Simulation summary

alpha-Al2O3 (R-3c), La on Al's site next to Zn on Al's site, charge 0, spin 1/2, about C1 symmetry / PBEsol on HSE06 geometries / total spin population on the Al atoms: -0.01 electrons / total spin population on the La atoms: 0.04 electrons / total spin population on the O atoms: 0.96 electrons / total spin population on the Zn atoms: 0.01 electrons
2H-AlN, (Be$_\text{Al}$ + C$_\text{N}$) complex, charge +1, spin 1/2, about Cs symmetry / r²SCAN on HSE06 geometries (remark: this charge is never the stable one) / total spin population on the Al atoms: 0.17 electrons / total spin population on the Be atoms: -0.01 electrons / total spin population on the C atoms: 0.56 electrons / total spin population on the N atoms: 0.27 electrons